a mean-field microkinetic model on optB88-vdW//rev-vdW-DF2 (worse than guessing on published processes) run on thermal ALD of Rh on Rh(211) from Rh(acac)(CO)2, then O2, doses: 10 Pa for 2 s then 100 Pa for 10 s, with 5 s purges, acac: acetylacetonate (remark: this model missed its lab check; every site acts as a step edge in the model; the precursor already loosens a ligand as it lands; the model has no sink for the precursor's carbon, so any that stays limits growth; saturation is unsure, as dense layers rebuild the surface; self-limited growth, with solid C favoured) finished: net areal density of Rh atoms added per cycle at 100 °C = 2.2 atoms/nm²